PBEsol on HSE06 geometries predicts that Sb substituting for N in wurtzite GaN (charge +2, spin 1, about C1 symmetry, nucleus: Ga with 3 N at 1.91 to 1.92 Å and 1 Sb at 2.44 Å, 2.44 Å from the atom with the most spin) (remark: the ground state is unsure; the isotropic part lacks core polarization) has an isotropic hyperfine parameter a(⁶⁹Ga) of -26.9 MHz and a ⁶⁹Ga anisotropic hyperfine parameter b (A∥ = a + 2b) of 2.45 MHz.